zero-bias (short-circuit) FE-HfO$_2$(001) (Pca2_1) capacitor with two LaO-terminated LaNiO$_3$(001) contacts, 8 cation planes thick, cubic perovskite LaNiO3 strained to fit the film, abrupt single-domain model, polarization counted from cubic fluorite by r2SCAN+rVV10 (remark: not checked against measurements) => minimum in-plane principal strain applied to the electrode to match the film (positive for tension) -6.6 %, max. principal electrode strain for lattice matching to the film (tensile > 0) -2.7 %
a shorted capacitor of polar (Pca21) Hf0.5Zr0.5O2 (111) between W-ended WN(0001) electrodes, 6 cation planes thick, ordered alloy, NiAs-type WN strained to fit the film, abrupt single-domain model, polarization counted from cubic fluorite by r2SCAN+rVV10 (remark: not checked against measurements) => minimum in-plane principal strain applied to the electrode to match the film (positive for tension) -4.6 %, max. principal electrode strain for lattice matching to the film (tensile > 0) -2.0 %
MFM capacitor at 0 V (ferroelectric: tetragonal P4mm PbZr$_{0.5}$Ti$_{0.5}$O$_3$ (001), both electrodes: Cu (001)), 17 cation planes thick, ending in PbO, ordered alloy, fcc Cu strained to fit the film, single domain by r2SCAN+rVV10 (remark: not checked against measurements) => minimum in-plane principal strain applied to the electrode to match the film (positive for tension) 0.0 %, max. principal electrode strain for lattice matching to the film (tensile > 0) 0.0 %
wurtzite-phase Al$_{0.67}$Sc$_{0.33}$N (0001) layer between two grounded Zr-terminated ZrB$_2$ (0001) contacts, 8 cation layers thick, ordered alloy with zigzag minority-cation chains, AlB$_2$-type ZrB$_2$ strained to match the film, abrupt interfaces, single domain by r2SCAN+rVV10 (remark: not checked against measurements) => minimum in-plane principal strain applied to the electrode to match the film (positive for tension) 2.8 %, max. principal electrode strain for lattice matching to the film (tensile > 0) 3.3 %